DFT results

trigonal LuAl2Si2 [P-3m1], +1.6% biaxial strain in the (0001) plane
functional: DFT (LDA)
computed band gap: 0.00 eV

tetragonal MgCu2HfTe4 [I-42m], -2% biaxial strain in the (001) plane
functional: vdW-DF3-opt2
computed band gap: 0.72 eV

tetragonal BaPt2Zn2 [I4/mmm], at 2 GPa
functional: DFT-HSE06
computed band gap: 0.00 eV

GaSb4P2As3 [I-4m2]
functional: DFT-r2SCAN
computed band gap: 0.00 eV

rhombohedral LuSc3GaN5 [R3m]
functional: DFT-PBEsol
computed band gap: 0.21 eV

monoclinic Rb4HCl2Br [P2/m], -0.5% uniaxial strain along [100]
functional: rSCAN
computed band gap: 3.79 eV

trigonal VSnTaS6 [P3m1]
functional: DFT-HSE06
computed band gap: 0.00 eV

orthorhombic AlB2N3 [Imm2]
functional: optPBE-vdW
computed band gap: 3.30 eV

cubic Zn2Sc6O [Fm-3m]
functional: WC
computed band gap: 0.00 eV

tetragonal MgB2Se4 [I4/m]
functional: B3LYP+SOC
computed band gap: 2.65 eV

sulvanite-type Cu3NbS4
functional: DFT (LDA)
computed band gap: 1.62 eV

rhombohedral ZnSnN2 [R-3m]
functional: DFT-HSE06
computed band gap: 1.97 eV

Pt2Pd2Ag [C2/m]
functional: DFT-PBEsol
computed band gap: 0.00 eV

trigonal Cs2LiRhCl6 [P-3m1]
functional: DFT-HSE06
computed band gap: 3.50 eV

rhombohedral Ti3RuCN3 [R3m]
functional: optPBE-vdW
computed band gap: 0.00 eV

orthorhombic CdSn3O4 [Pmm2], on the lattice of MgSn3O4
functional: CAM-B3LYP
computed band gap: 2.40 eV